r²SCAN predicts that Au3Ba4S [Pm] has a resistivity times mean free path along worst axis of 170 ×10⁻¹⁶ Ω m². r²SCAN gives Al2Pt2Sc [P21/m] a mean Bader charge (Sc) of 1.69 e, a mean Bader charge (Pt) of -2.76 e and a mean Bader charge (Al) of 1.92 e. r²SCAN predicts that Cu2O [Imma] has a permittivity at 633 nm (ε1) of 9.2 and a permittivity at 633 nm (ε2) of 4.0. r²SCAN gives TaSb3O8 [Pc] a field gradient Vzz (Ta) of 21.8 ×10²¹ V/m², a field gradient's asymmetry (Ta) of 0.26, a quadrupole coupling size (Ta) of 1671 MHz and a highest NQR line (Ta) of 356 MHz. r²SCAN predicts that LaMnRu [Imma] has a reflectance (450 nm) of 54 %, a reflectance (550 nm) of 54 %, a reflectance (633 nm) of 55 % and a reflectance (650 nm) of 56 %. r²SCAN predicts that SnNb6Sb [Amm2] has an electrons per atom (filled shells, Nb 4d) of 4.3, a band centre from the Fermi level (filled shells, Nb 4d) of -2.12 eV, an electrons per atom (filled shells, Sn 5s) of 1.2, a band centre from the Fermi level (filled shells, Sn 5s) of -8.63 eV, an electrons per atom (filled shells, Sn 5p) of 2.9 and a band centre from the Fermi level (filled shells, Sn 5p) of -3.37 eV. r²SCAN gives SrInIrO6 [P-31c] a states at the Fermi level per eV per atom of its element (Sr 4d) of 0.061, a states at the Fermi level per eV per atom of its element (In 5s) of 0.016, a states at the Fermi level per eV per atom of its element (In 5p) of 0.047, a states at the Fermi level per eV per atom of its element (Ir 5d) of 1.52 and a states at the Fermi level per eV per atom of its element (O 2p) of 0.46. r²SCAN gives Ca2RhAg [P4/mmm] an absorption of a small sphere in water (400 to 700 nm) of 35 μm²/μm³ and an absorption of a small sphere in water (700 to 1350 nm) of 3.8 μm²/μm³.